Simulation summary

- B3PSb2 in P3m1: PBEsol volume 15.7 Å³ per atom
- ordered In0.8Al0.2P in I-4m2, tetragonal: HSE06 volume 24.5 Å³ per atom
- CdHg6Se7 in R3m, rhombohedral: Stillinger-Weber (force field) volume 28.1 Å³ per atom
- CdZnAl4O8 in R3m, rhombohedral: HSE06 volume 10.1 Å³ per atom
- Cs2TiBr6 in Fm-3m: MS-PBEl volume 40.4 Å³ per atom
- K4Pd2S3O3 in Cm, monoclinic: HSE06 volume 19.4 Å³ per atom
- AlBNAs in R3m, -1% biaxial strain in the (11-20) plane: PET-OMAD-S (machine-learned potential) volume 12.2 Å³ per atom
- Na2YLiI5Br in P1, triclinic: r2SCAN volume 37.1 Å³ per atom